PbBrI (space group R-3m), pressurized to 3 GPa; LDA; V/N: 32.1 Å3/atom